HfF4(100) carrying one additional HfF4 formula unit, reaction Hf(acac)2* + F* + Sn(acac)2(g) → Hf(acac)3* + SnF(acac)(g) at the added Hf atom (originally bonded to 6 F), 1.52 nm² surface cell by ωB97M-V//r2SCAN+rVV10 (remark: not checked against measurements; a state may be metastable; crowded by its periodic images) => reaction energy of the ligand's uptake -0.63 eV
clean TiO2(110) (rutile), reaction Ti* + H(Me2amd)(g) → Ti(Me2amd)* + H* (on O) (Me2amd = N,N'-dimethylacetamidinate) at a top Ti atom (originally bonded to 5 O), 1.15 nm² surface cell by ωB97M-V//r2SCAN+rVV10 (remark: not checked against measurements; sensitive to the slab's thickness) => reaction energy of the ligand's uptake -2.40 eV
CuCl2(001), reaction Cu* + en(g) → Cu(en)* (en = ethylenediamine) at a top Cu atom (originally bonded to 4 Cl), 1.67 nm² cell by r2SCAN+rVV10 (remark: not checked against measurements; a lower magnetic state may exist) => reaction energy of the ligand's uptake -0.99 eV
GaF3(01-12), fivefold site, reaction Ga* + F* + Hhfac(g) → Ga(hfac)* + HF(g) at a top Ga atom (originally bonded to 5 F), 2.01 nm² surface cell by ωB97M-V//r2SCAN+rVV10 (remark: not checked against measurements) => reaction energy of the ligand's uptake -1.02 eV
five-coordinate site of α-AlF3(01-12), reaction Al* + F* + H2(g) → AlH* + HF(g) at a top Al atom (originally bonded to 5 F), 1.92 nm² surface cell by RPBE//r2SCAN+rVV10 (remark: not checked against measurements; a state may be metastable) => reaction energy of the ligand's uptake 1.84 eV
(010) surface of YF3, reaction Y* + F* + Hhfac(g) → Y(hfac)* + HF(g) at a top Y atom (originally bonded to 8 F), 1.66 nm² surface cell by r2SCAN+rVV10 (remark: not checked against measurements) => reaction energy of the ligand's uptake -0.30 eV
clean amorphous HfO2 surface, reaction Hf(OCH3)2* + CH3OH(g) → Hf(OCH3)3* + H* (on O) at a top Hf atom (originally bonded to 5 O), 1.19 nm² surface cell by HSE06-D3(BJ)//r2SCAN+rVV10 (remark: not checked against measurements; a state may be metastable; one patch of a glass that a learned potential made) => reaction energy of the ligand's uptake -0.82 eV
HfF4 in the amorphous phase, reaction Hf* + F* + CH4(g) → Hf(CH3)* + HF(g) at a top Hf atom (originally bonded to 6 F), 1.39 nm² surface cell by rev-vdW-DF2//r2SCAN+rVV10 (remark: not checked against measurements; one site of one small amorphous model) => reaction energy of the ligand's uptake 2.30 eV
amorphous SiO2 (1.4 free OH per nm²), reaction Si* + CH3COOH(g) → Si(CH3COO)* + H* (on O) at a top Si atom (originally bonded to 4 O), 1.45 nm² surface cell by HSE06-D3(BJ)//r2SCAN+rVV10 (remark: not checked against measurements; one patch of a glass that a learned potential made; the site is in a strained three-membered ring; the surface is metastable, as it has a lower form) => reaction energy of the ligand's uptake -1.88 eV
beta-ZrF4 (-111), reaction ZrBr2* + F* + SiBr4(g) → ZrBr3* + SiFBr3(g) at a top Zr atom (originally bonded to 6 F), 1.80 nm² surface cell by RPBE//r2SCAN+rVV10 (remark: not checked against measurements; a state may be metastable) => reaction energy of the ligand's uptake 0.21 eV
(001) surface of SnF4, reaction Sn* + F* + Si(CH3)3(OCH3)(g) → Sn(OCH3)* + SiF(CH3)3(g) at a top Sn atom (originally bonded to 6 F), 1.65 nm² surface cell by r2SCAN+rVV10 (remark: not checked against measurements) => reaction energy of the ligand's uptake -0.49 eV
clean (0001) face of hexagonal-phase La2O3, reaction LaCl3(PMe3)* + PMe3(g) → LaCl3(PMe3)2* at a top La atom (originally bonded to 6 O), 1.20 nm² surface cell by HSE06-D3(BJ)//r2SCAN+rVV10 (remark: not checked against measurements; a state may be metastable; the last uptake includes an O atom's return to its site) => reaction energy of the ligand's uptake -0.64 eV
(10-14) surface of CoCl2, reaction Co* + PEt3(g) → Co(PEt3)* at a top Co atom (originally bonded to 5 Cl), 1.49 nm² surface cell by RPBE//r2SCAN+rVV10 (remark: not checked against measurements; another spin state is close in energy) => reaction energy of the ligand's uptake -0.48 eV
F-terminated α-Al2O3(0001) (10.2 F/nm²), reaction Al(HCOO)2* + F* + HCOOH(g) → Al(HCOO)3* + HF(g) at a top Al atom (originally bonded to 3 F and 3 O), surface: rebuilt, cell area: 1.37 nm² by ωB97M-V//r2SCAN+rVV10 (remark: not checked against measurements; the starting site has a lower form; the surface has many rebuilt forms, and lower ones may exist) => reaction energy of the ligand's uptake 0.30 eV
GaN(0001), with three Cl for every four top Ga atoms, reaction Ga(hfac)* + Cl* + Hhfac(g) → Ga(hfac)2* + HCl(g) at a top Ga atom (originally bonded to 3 N and 2 Cl), 1.05 nm² cell by HSE06-D3(BJ)//r2SCAN+rVV10 (remark: not checked against measurements; a state may be metastable; crowded by its periodic images; the polar slab has an unscreened field) => reaction energy of the ligand's uptake 3.26 eV
clean NiO(100), reaction NiCl2(NMe3)* + NMe3(g) → NiCl2(NMe3)2* at a top Ni atom (originally bonded to 5 O), 1.38 nm² surface cell by HSE06-D3(BJ)//r2SCAN+rVV10 (remark: not checked against measurements) => reaction energy of the ligand's uptake -0.30 eV
NiCl2(10-14) with one added NiCl2 unit, reaction Ni* + PMe3(g) → Ni(PMe3)* at the added Ni atom (originally bonded to 4 Cl), 1.44 nm² cell by HSE06-D3(BJ)//r2SCAN+rVV10 (remark: not checked against measurements; another spin state is close in energy) => reaction energy of the ligand's uptake -2.19 eV
Ir(111) (one adatom), reaction IrCl2(PMe3)* + PMe3(g) → IrCl2(PMe3)2* at the added Ir atom (originally bonded to 3 Ir), 1.59 nm² surface cell by RPBE//r2SCAN+rVV10 (remark: not checked against measurements; a state may be metastable) => reaction energy of the ligand's uptake -0.87 eV
InF3(01-12), reaction In(CH3)2* + F* + CH4(g) → In(CH3)3* + HF(g) at a top In atom (originally bonded to 6 F), 1.17 nm² cell by HSE06-D3(BJ)//r2SCAN+rVV10 (remark: not checked against measurements; a state may be metastable) => reaction energy of the ligand's uptake 1.88 eV
fluorinated rutile SnO2(110) (9.3 F/nm²), reaction Sn* + F* + H2(g) → SnH* + HF(g) at a top Sn atom (originally bonded to 5 O and 1 F), 1.29 nm² surface cell by ωB97M-V//r2SCAN+rVV10 (remark: not checked against measurements; a state may be metastable; sensitive to the slab's thickness) => reaction energy of the ligand's uptake 0.33 eV
clean monoclinic ZrO2(-111) surface, reaction Zr* + CF3COOH(g) → Zr(CF3COO)* + H* (on O) at a top Zr atom (originally bonded to 6 O), 1.33 nm² surface cell by HSE06-D3(BJ)//r2SCAN+rVV10 (remark: not checked against measurements) => reaction energy of the ligand's uptake -2.85 eV
fluorinated ZnO(10-10) in the wurtzite structure, 11.9×10¹⁴ F/cm², reaction Zn(NH2)* + F* + NH3(g) → Zn(NH2)2* + HF(g) at a top Zn atom (originally bonded to 4 F and 1 O), 1.34 nm² surface cell by r2SCAN+rVV10 (remark: not checked against measurements; the surface is metastable, as it has a lower form) => reaction energy of the ligand's uptake 0.37 eV
fluorinated β-Ga2O3(010), with 11.6 F per nm², reaction Ga* + NH3(g) → Ga(NH3)* at a top Ga atom (originally bonded to 3 F and 2 O), 1.37 nm² cell by rev-vdW-DF2//r2SCAN+rVV10 (remark: not checked against measurements; the surface is metastable, as it has a lower form) => reaction energy of the ligand's uptake -1.98 eV
fluorinated (111) surface of cubic bixbyite Y2O3, 3.1 F atoms/nm², reaction YCl* + F* + HCl(g) → YCl2* + HF(g) at a top Y atom (originally bonded to 3 O and 3 F), 1.94 nm² surface cell by HSE06-D3(BJ)//r2SCAN+rVV10 (remark: not checked against measurements; a state may be metastable) => reaction energy of the ligand's uptake -0.11 eV